Computed values

1. HfTi2N4 (Cmcm, No. 63), neutral nitrogen vacancy (next to 4 Ti), simulation box of 42 atoms: DFT (r2SCAN) mean outward shift of the defect site's first shell of neighbours 0.141 Å, largest shift of a host atom 0.144 Å
2. PbSnSe2 (P-1, No. 2), neutral lead-on-tin antisite defect (site 1 of 2), simulation box of 24 atoms: DFT (PBEsol) mean outward shift of the defect site's first shell of neighbours 0.048 Å, largest shift of a host atom 0.052 Å
3. BaSr8As6 (R-3, No. 148), neutral barium-on-strontium antisite defect (12-fold site), simulation box of 30 atoms: DFT (PBEsol) mean outward shift of the defect site's first shell of neighbours 0.032 Å, largest shift of a host atom 0.054 Å
4. PdZn3 (I4/mmm, No. 139), neutral zinc-on-palladium antisite defect, simulation box of 36 atoms: DFT (r2SCAN) mean outward shift of the defect site's first shell of neighbours 0.018 Å, largest shift of a host atom 0.035 Å